First-principles data

When (Al_Zr, V_O) defect pair at the 180° domain wall parallel to (010) in the polar orthorhombic Pca2₁ phase of ZrO2 (wall: locally Pbca with tetragonal pattern reversed and polar layers in register, charge: +1, defect positions: (0, 0, 0) and (-0.25, -0.25, -0.25) in nonpolar parent cell, site: O (CN 3), wall area per complex: 54 Å²) is calculated with PBEsol on r2SCAN+rVV10 geometries (remark: not checked against measurements; the defect partly reverses its neighbours; the defect changes its form as the wall passes; uncorrected for its images' field, which can attract the wall), the absolute value of the defect energy difference between the two domains is 0.313 eV.